Simulation summary

* zincblende indium antimonide (F-43m), In-site vanadium: r2SCAN+rVV10 d_NN(V–Sb) at q = 0 2.70 Å, off-center distance of the V dopant, charge state 0 0.12 Å